As1 B1, two-dimensional (2D) nanosheet; HSE06@PBE; EA 3.92 eV